First-principles data

In3Al2P4Bi (space group R3m, #160)
functional: PET-MAD-S 1.6 (machine-learned potential)
GH: 28.93 GPa
VRH Young's modulus: 75.13 GPa
elastic stiffness constant C11: 103.6 GPa
elastic stiffness constant C12: 42.05 GPa
elastic stiffness constant C13: 37.19 GPa
elastic stiffness constant C33: 119.5 GPa

intermetallic Ba2Ag (space group P-3m1, #164)
functional: PET-OMAD-S (machine-learned potential)
GH: 10.87 GPa
VRH Young's modulus: 25.00 GPa
elastic stiffness constant C11: 21.61 GPa
elastic stiffness constant C12: 3.91 GPa
elastic stiffness constant C13: 6.55 GPa
elastic stiffness constant C33: 32.56 GPa

vanadium cobalt sulfide (VCo3S4) (space group P-43m, #215)
functional: LDA
GH: 26.48 GPa
VRH Young's modulus: 71.44 GPa
elastic stiffness constant C11: 145.0 GPa
elastic stiffness constant C12: 45.76 GPa
elastic stiffness constant C44: 16.92 GPa
Poisson's ratio from the Hill-averaged bulk and shear moduli: 0.349

pyrite-type magnesium fluoride
functional: PBEsol
GH: 59.62 GPa
VRH Young's modulus: 151.9 GPa
ΔE relative to the rutile structure: 54.12 meV atom⁻¹
Poisson's ratio from the Hill-averaged bulk and shear moduli: 0.274
polycrystalline longitudinal sound velocity: 7.465 km/s
expt.: MgF2 (P42/mnm): Poisson's ratio 0.27; MgF2 (rutile, P42/mnm): shear modulus 54.31 GPa (single crystal, 298 K, Hill average from single-crystal constants, ultrasonic pulse), longitudinal speed of sound 7.41 km/s (polycrystal, 298 K, ultrasonic pulse); MgF2 (tetragonal, P42/mnm): Young's modulus 138.5 GPa

strontium calcium indium oxide (Sr2CaInO) (space group P4/mmm, #123)
functional: HSE06
GH: 32.41 GPa
VRH Young's modulus: 77.74 GPa
elastic stiffness constant C11: 68.92 GPa
elastic stiffness constant C12: 18.49 GPa
elastic stiffness constant C13: 33.00 GPa
elastic stiffness constant C33: 91.12 GPa

RbK2OCl (space group P4/mbm, #127)
functional: SevenNet-l3i5 (machine-learned potential)
GH: 10.91 GPa
VRH Young's modulus: 26.94 GPa
elastic stiffness constant C11: 29.92 GPa
elastic stiffness constant C12: 9.46 GPa
elastic stiffness constant C13: 8.27 GPa
elastic stiffness constant C33: 41.34 GPa

lutetium scandium gallium nitride (LuSc2Ga2N5) (space group R-3m, #166)
functional: PET-OMAD-S (machine-learned potential)
GH: 102.0 GPa
VRH Young's modulus: 261.0 GPa
elastic stiffness constant C11: 394.2 GPa
elastic stiffness constant C12: 128.5 GPa
elastic stiffness constant C13: 86.03 GPa
elastic stiffness constant C33: 386.3 GPa

NbTi3Si4 (space group Pm)
functional: SevenNet-l3i5 (machine-learned potential)
GH: 84.47 GPa
VRH Young's modulus: 215.3 GPa
Poisson's ratio from the Hill-averaged bulk and shear moduli: 0.275
polycrystalline longitudinal sound velocity: 7.521 km/s
transverse sound velocity vt of the polycrystalline aggregate: 4.192 km/s
θD from the mean sound velocity: 562.7 K

Ba2In2O5 (space group I-42m)
functional: SevenNet-l3i5 (machine-learned potential)
GH: 29.56 GPa
VRH Young's modulus: 79.52 GPa
elastic stiffness constant C11: 130.6 GPa
elastic stiffness constant C12: 51.17 GPa
elastic stiffness constant C13: 74.68 GPa
elastic stiffness constant C33: 107.4 GPa

Al6As5N (space group P31m)
functional: PET-OMAD-S (machine-learned potential)
GH: 41.44 GPa
VRH Young's modulus: 105.9 GPa
highest zone-center phonon frequency of the computed cell: 578.9 1/cm
mixing energy relative to AlN and AlAs in the P63mc structure: 88.90 meV atom⁻¹
Poisson's ratio from the Hill-averaged bulk and shear moduli: 0.278
empirically estimated Vickers hardness: 6.258 GPa

scandium aluminum nitride (Sc5AlN6) (space group P-3m1, #164)
functional: r2SCAN
GH: 159.8 GPa
VRH Young's modulus: 385.7 GPa
elastic stiffness constant C11: 441.0 GPa
elastic stiffness constant C12: 120.8 GPa
elastic stiffness constant C13: 94.11 GPa

In2Ga2AlAs5 (space group R3m)
functional: PET-MAD-S 1.6 (machine-learned potential)
GH: 32.50 GPa
VRH Young's modulus: 82.66 GPa
elastic stiffness constant C11: 107.7 GPa
elastic stiffness constant C12: 38.18 GPa
elastic stiffness constant C13: 32.44 GPa
elastic stiffness constant C33: 121.7 GPa